Computed values

Calculations on the neutral sulfur vacancy (V_S) in hexagonal Nb1 S2 (P6_3/mmc) (24-site supercell) with LDA (remark: doubtful) yield an electronic DOS in a window of about ±0.4 eV centered on the Fermi energy of 0.561 states/eV per atom.
Calculations on orthorhombic Al9 Nb2 Ta1 Ti4 (Pmmm) with LDA yield an electronic DOS in a window of about ±0.4 eV centered on the Fermi energy of 0.622 states/eV per atom.
Calculations on Cr (Im-3m) with PBE (remark: doubtful) yield an electronic DOS in a window of about ±0.4 eV centered on the Fermi energy of 0.768 states/eV per atom, a ħω_p (directional average) of 7.075 eV and a bulk resistivity × MFP, directional mean of 5.930 10⁻¹⁶ Ω m².
Calculations on LaB2 (Fmmm) with r2SCAN+SOC yield an electronic DOS in a window of about ±0.4 eV centered on the Fermi energy of 0.550 states/eV per atom.
With WC, we obtain for a nanosheet of Ge1 Se2 Sn1 Te2 an electronic DOS in a window of about ±0.4 eV centered on the Fermi energy of 0.423 states/eV per atom.
Calculations on a phosphorus atom occupying a carbon lattice site (P_C) (next to 6 Ta) in monoclinic C7 Ta4 Zr3 (C2/m) (14.3% P substitution) with LAK yield an electronic DOS in a window of about ±0.4 eV centered on the Fermi energy of 0.288 states/eV per atom.
Calculations on cubic Au1 Nb1 (Pm-3m) with PBE yield an electronic DOS in a window of about ±0.4 eV centered on the Fermi energy of 1.371 states/eV per atom, a ħω_p (directional average) of 4.652 eV, a bulk resistivity × MFP, directional mean of 9.012 10⁻¹⁶ Ω m² and a mixing enthalpy (reference states: Nb and Au, both in space group Im-3m) of 107.5 meV per atom.
With revTPSS, we obtain for the neutral copper vacancy (V_Cu) in tetragonal C2 Cu2 Mg1 Zr1 (P4/mmm) (24-site supercell) an electronic DOS in a window of about ±0.4 eV centered on the Fermi energy of 0.475 states/eV per atom.
With PBE, we obtain for Zn substituting for Al in Ti2AlN (P63/mmc) (25% Zn) an electronic DOS in a window of about ±0.4 eV centered on the Fermi energy of 0.450 states/eV per atom.
With r²SCAN, we obtain for cubic C4 Ta3 Ti1 (Pm-3m) (remark: doubtful) an electronic DOS in a window of about ±0.4 eV centered on the Fermi energy of 0.323 states/eV per atom.
Calculations on Fe6PtSi (P4/mmm) with PBE yield an electronic DOS in a window of about ±0.4 eV centered on the Fermi energy of 0.855 states/eV per atom, a spin polarization near the Fermi level of -28.55 % and a maximum site-projected spin moment of 2.660 Bohr magnetons.
With PBE, we obtain for a neutral Ru vacancy in B2 TiRu (Pm-3m) (32-atom cell) an electronic DOS in a window of about ±0.4 eV centered on the Fermi energy of 0.388 states/eV per atom.
With GFN1-xTB (tight binding), we obtain for a scandium atom occupying a titanium lattice site (Sc_Ti) in hexagonal Mo1 S4 Ti1 (P-6m2) (substitution level 1/4) (remark: doubtful: it relaxed to a cell whose proportions differ from the given one's by over 8%) an electronic DOS in a window of about ±0.4 eV centered on the Fermi energy of 0.432 states/eV per atom.
With PBEsol, we obtain for rhombohedral C1 Si6 Sn1 (R3m) an electronic DOS in a window of about ±0.4 eV centered on the Fermi energy of 0.157 states/eV per atom.
With LDA+SOC, we obtain for a cadmium atom occupying a silver lattice site (Cd_Ag) (next to 10 Ag and 2 Cu) in orthorhombic Ag4 Al1 Cu3 (Pmm2) (25% Cd substitution) an electronic DOS in a window of about ±0.4 eV centered on the Fermi energy of 0.307 states/eV per atom.
With PBE, we obtain for orthorhombic Mo1 Ta2 (Fmmm) an electronic DOS in a window of about ±0.4 eV centered on the Fermi energy of 0.885 states/eV per atom.